First-principles data

Task: estimate the r2SCAN+D3(BJ)-ATM result for the (001) surface of Zr2O in P42/mnm (4.9 Å film).
Answer: electronic density of states near the Fermi level (within about 0.2 eV) 0.657 states/eV per atom

Task: estimate the HSEsol result for a (10-10)-oriented hexagonal WNiP₂ surface in #194 (slab thickness = 5.7 Å).
Answer: electronic density of states near the Fermi level (within about 0.2 eV) 0.439 states/eV per atom

Q: What does HSE06 hybrid DFT give for a (111)-oriented cubic Sc₆Mg₂N surface in #225 (slab thickness = 20.9 Å)?
A: The electronic density of states near the Fermi level (within about 0.2 eV) is 0.578 states/eV per atom.

Task: estimate the HSE06 hybrid DFT result for a (100)-oriented tetragonal Rh₄Cr₃ surface in #139 (slab thickness = 5.3 Å) (remark: doubtful: the cells may differ in a second way, such as a distortion that only some of them made, so their differences needn't come from the stated change).
Answer: electronic density of states near the Fermi level (within about 0.2 eV) 0.625 states/eV per atom